Calculated properties

Calculations on orthorhombic MgHg2Te3 (Cmc21) with DFT-HSE06 yield a minimum optical phonon frequency ω_min at the Γ point (imaginary modes negative) of 23.14 cm-1. With DFT-r2SCAN, we obtain for Th3P4-type trititanium tetranitride a crystal density of 5.183 g/cc, an avg. NN distance r_NN of 2.018 Å, a lattice parameter a of 6.348 Å and an average of the 8 shortest interatomic distances from the Ti site of 2.211 Å. With PET-OMat-S (machine-learned potential), we obtain for tetragonal La2Ni2AlSi (P4mm) a minimum optical phonon frequency ω_min at the Γ point (imaginary modes negative) of 65.89 cm-1. Calculations on rhombohedral RbLaIn2Cl6 (R3) with DFT-PBEsol yield a direction-averaged hole mass m_h (harmonic mean) of 1.712 mₑ, a Voigt–Reuss–Hill shear modulus of 2.85 GPa, a VRH-averaged elastic modulus E of 7.96 GPa, an elastic constant C11 of 22.57 GPa, an elastic constant C12 of 18.48 GPa and an elastic constant C13 of 10.28 GPa.